Simulation summary

cubic diamond (carbon), H_i-Sn_C pair, total magnetic moment 0 μB for q = +1 and 1 μB for q = 0 by r²SCAN (remark: the pair isn't bound at some charges; such energies were too low in their lab check) -> vertical emission energy if radiative (electron capture at charge +1) 1.44 eV, vertical photoionization energy (electron release from charge 0) 3.73 eV, vertical emission energy if radiative (hole capture at charge 0) 0.63 eV, vertical photoionization energy (hole release from charge +1) 2.92 eV
wurtzite gallium(III) nitride (P63mc), Mn_Ga-Ca_Ga pair, total magnetic moment 3 μB for q = 0 and 4 μB for q = -1 by HSE06 (remark: such energies were too low in their lab check) -> vertical emission energy if radiative (electron capture at charge 0) 1.15 eV, vertical photoionization energy (electron release from charge -1) 2.48 eV, vertical emission energy if radiative (hole capture at charge -1) 0.74 eV, vertical photoionization energy (hole release from charge 0) 2.07 eV
cubic zinc(II) selenide, v_Zn, total magnetic moment 1 μB for q = +1 and 0 μB for q = 0 by HISS (remark: the same atoms are lower as another defect; such values missed their lab check) -> vertical emission energy if radiative (electron capture at charge +1) 2.11 eV, vertical photoionization energy (hole release from charge +1) 0.75 eV
hexagonal lanthanum(III) oxide (P-3m1), Co_La, total magnetic moment 5 μB for q = +1 and 4 μB for q = 0 by DD-r²SCAN (remark: such values missed their lab check) -> vertical emission energy if radiative (electron capture at charge +1) 3.49 eV, vertical photoionization energy (electron release from charge 0) 5.75 eV
rutile GeO2 (P42/mnm), Ag on Ge's site, net spin 0 μB at charge +1 and 1 μB at charge 0, in a metastable form at charge +1 by HISS (remark: such values missed their lab check) -> vertical emission energy if radiative (electron capture at charge +1) 2.87 eV, vertical photoionization energy (electron release from charge 0) 4.88 eV, vertical emission energy if radiative (hole capture at charge 0) 0.16 eV, vertical photoionization energy (hole release from charge +1) 2.17 eV
zinc-blende carborundum, Ir_Si, total magnetic moment 0 μB for q = +1 and 1 μB for q = 0 by HISS (remark: such values missed their lab check) -> vertical emission energy if radiative (electron capture at charge +1) 0.31 eV, vertical photoionization energy (electron release from charge 0) 0.97 eV, vertical emission energy if radiative (hole capture at charge 0) 1.78 eV, vertical photoionization energy (hole release from charge +1) 2.45 eV
disilicon dinitride oxide (Cmc21), F_O, spin state with total moment 1 μB for defect charge 0 and 0 μB for defect charge -1, metastable form of the defect at charge -1 by HISS (remark: one charge is never the lowest (negative U); such values missed their lab check) -> vertical emission energy if radiative (electron capture at charge 0) 0.69 eV, vertical photoionization energy (electron release from charge -1) 3.71 eV, vertical emission energy if radiative (hole capture at charge -1) 3.72 eV, vertical photoionization energy (hole release from charge 0) 6.74 eV
baddeleyite-type hafnium dioxide, v_O-Ba_Hf pair, on O bonded to 3 Hf at 2.08 Å on average, magnetization 1 μB per cell at charge +1 and 0 μB per cell at charge 0 by r²SCAN (remark: one charge is never the lowest (negative U); such energies were too low in their lab check) -> vertical emission energy if radiative (electron capture at charge +1) 3.38 eV
monoclinic zirconium oxide (P21/c), As_O, 3-fold Zr-coordinated O site, mean distance 2.09 Å, total magnetic moment 1 μB for q = +6 and 0 μB for q = +5, metastable configuration for q = +5 by HISS (remark: it has rearranged away from the named sites; one charge is never the lowest (negative U); an unsure charge correction; the host also self-traps holes; such values missed their lab check) -> vertical emission energy if radiative (hole capture at charge +5) 0.10 eV, vertical photoionization energy (hole release from charge +6) 3.29 eV
anatase (titania), Zn_Ti, total magnetic moment 2 μB for q = +2 and 1 μB for q = +1 by HISS (remark: the same atoms are lower as another defect; such values missed their lab check) -> vertical emission energy if radiative (electron capture at charge +2) 1.68 eV
indium gallium zinc oxide (P2/m), v_Zn-Sn_Ga pair, no cation disorder, net spin moment per supercell 1 μB in charge state 0 and 0 μB in charge state -1 by DD-r²SCAN (remark: one charge is never the lowest (negative U); such values missed their lab check) -> vertical emission energy if radiative (electron capture at charge 0) 1.33 eV, vertical photoionization energy (electron release from charge -1) 3.62 eV, vertical emission energy if radiative (hole capture at charge -1) 0.47 eV, vertical photoionization energy (hole release from charge 0) 2.76 eV
boron nitride (F-43m), Ni_B, total magnetic moment 2 μB for q = +1 and 3 μB for q = 0 by r²SCAN (remark: such energies were too low in their lab check) -> vertical emission energy if radiative (electron capture at charge +1) 4.54 eV, vertical photoionization energy (hole release from charge +1) 0.46 eV
zinc-blende gallium(III) arsenide, v_Ga-Zn_Ga pair, total magnetic moment 0 μB for q = -2 and 1 μB for q = -3 by r²SCAN (remark: the same atoms are lower as another defect; the spin is unsure; the pair isn't bound at some charges; such energies were too low in their lab check) -> vertical emission energy if radiative (electron capture at charge -2) 0.44 eV, vertical photoionization energy (electron release from charge -3) 0.54 eV, vertical emission energy if radiative (hole capture at charge -3) 0.42 eV, vertical photoionization energy (hole release from charge -2) 0.52 eV
bromellite (beryllia), B_Be, total magnetic moment 1 μB for q = 0 and 0 μB for q = -1 by r²SCAN (remark: one charge is never the lowest (negative U); such energies were too low in their lab check) -> vertical emission energy if radiative (electron capture at charge 0) 0.05 eV, vertical photoionization energy (electron release from charge -1) 5.01 eV, vertical emission energy if radiative (hole capture at charge -1) 3.55 eV, vertical photoionization energy (hole release from charge 0) 8.51 eV
periclase (magnesia), Nb_Mg, total magnetic moment 2 μB for q = +1 and 3 μB for q = 0 by r²SCAN (remark: such energies were too low in their lab check) -> vertical emission energy if radiative (electron capture at charge +1) 0.60 eV, vertical photoionization energy (electron release from charge 0) 3.02 eV, vertical emission energy if radiative (hole capture at charge 0) 2.68 eV, vertical photoionization energy (hole release from charge +1) 5.09 eV
zinc-blende SiGe (F-43m), v_Si-P_Ge pair, ordered-alloy cell, N↑ − N↓ equivalent to 1 μB with defect charge 0 and 2 μB with defect charge -1 by DD-r²SCAN (remark: the spin is unsure; such values missed their lab check) -> vertical emission energy if radiative (electron capture at charge 0) 0.53 eV, vertical photoionization energy (electron release from charge -1) 0.80 eV, vertical emission energy if radiative (hole capture at charge -1) 0.29 eV, vertical photoionization energy (hole release from charge 0) 0.57 eV
hafnium zirconate (Pc), N_O, 2Hf+2Zr-coordinated O site (mean 2.19 Å), net spin polarization 1 μB in the +6 charge state and 0 μB in the +5 charge state by DD-r²SCAN (remark: it has rearranged away from the named sites; one charge is never the lowest (negative U); an unsure charge correction; a lower structure may be missing; such values missed their lab check) -> vertical emission energy if radiative (electron capture at charge +6) 4.49 eV
zinc-blende gallium(III) phosphide (F-43m), Pd_Ga, total magnetic moment 1 μB for q = -2 and 0 μB for q = -3 by DD-r²SCAN (remark: such values missed their lab check) -> vertical emission energy if radiative (electron capture at charge -2) 0.16 eV, vertical photoionization energy (electron release from charge -3) 0.50 eV, vertical emission energy if radiative (hole capture at charge -3) 1.85 eV, vertical photoionization energy (hole release from charge -2) 2.19 eV
zinc-blende aluminium arsenide (F-43m), Al_As, total magnetic moment 0 μB for q = +4 and 1 μB for q = +3 by HISS (remark: one charge is never the lowest (negative U); such values missed their lab check) -> vertical emission energy if radiative (electron capture at charge +4) 1.48 eV, vertical photoionization energy (hole release from charge +4) 0.90 eV
β-Si3N4 (P63/m), vacancy of Si next to interstitial H, net spin 1 μB at charge 0 and 0 μB at charge -1 by r²SCAN (remark: such energies were too low in their lab check) -> vertical emission energy if radiative (electron capture at charge 0) 3.68 eV, vertical photoionization energy (hole release from charge 0) 1.31 eV
wurtzite aluminium nitride, Os_Al, total magnetic moment 1 μB for q = +2 and 0 μB for q = +1 by DD-r²SCAN (remark: such values missed their lab check) -> vertical emission energy if radiative (electron capture at charge +2) 4.12 eV, vertical photoionization energy (electron release from charge +1) 5.51 eV, vertical emission energy if radiative (hole capture at charge +1) 1.14 eV, vertical photoionization energy (hole release from charge +2) 2.53 eV
β-gallia, H_i-v_Ga pair, 4-fold O-coordinated Ga site, mean distance 1.84 Å, total magnetic moment 1 μB for q = +1 and 2 μB for q = 0, metastable configuration for q = +1 by HISS (remark: may be a broken-symmetry spin state; one charge is never the lowest (negative U); the spin is unsure; the host also self-traps holes; such values missed their lab check) -> vertical emission energy if radiative (hole capture at charge 0) 0.16 eV, vertical photoionization energy (hole release from charge +1) 3.08 eV
alpha-quartz SiO2 (P3221), F on O's site next to Mg on Si's site, net spin 1 μB at charge 0 and 0 μB at charge -1 by r²SCAN (remark: such energies were too low in their lab check) -> vertical emission energy if radiative (electron capture at charge 0) 4.28 eV, vertical photoionization energy (electron release from charge -1) 5.98 eV, vertical emission energy if radiative (hole capture at charge -1) 0.62 eV, vertical photoionization energy (hole release from charge 0) 2.33 eV
C-type yttrium(III) oxide, Zn_Y, 6-fold O-coordinated Y site, mean distance 2.28 Å, total magnetic moment 3 μB for q = +2 and 2 μB for q = +1, metastable configuration for q = +2 by HSE06 (remark: the same atoms are lower as another defect; such energies were too low in their lab check) -> vertical emission energy if radiative (electron capture at charge +2) 4.40 eV